DFT results

[PBEsol on HSE06 geometries] monoclinic zirconium dioxide (P21/c), (Ta_Zr + H_i) complex, charge +1, spin 1/2, about C1 symmetry, nucleus: Zr with 7 O at 2.05 to 2.25 Å, 3.4 Å from the atom with the most spin (remark: hardly checked against measurements for such a metal; this charge is never the stable one; the isotropic part lacks core polarization): ⁹¹Zr dipolar hyperfine term T (A∥ = a_iso + 2T) = 0.17 MHz